Simulation summary

Task: estimate the DD-RSH-CAM result for Ta substituting for Mo (site 2 of 2) in β-magnesium molybdate (1 out of 4).
Answer: calculated energy gap between occupied and unoccupied states 3.563 eV, total spin moment per cell 1 μB and max. atomic spin moment ms 0.540 μB